Simulation summary

Within GFN1-xTB (tight binding), Ga5AlP5As (space group Cm) is found to have a compression modulus of 56 GPa.